Computed values

Formula  Space group  System  Functional  avg. NN distance r_NN [Å]  Smallest first-neighbour distance of sulfur [Å]  Longest S–neighbour distance in the first coordination sphere [Å]
Ba2YGaS5  Cmc21  -1.5% biaxial strain in the (010) plane, other dimensions held  DFT (PBEsol)  2.568  2.220  2.656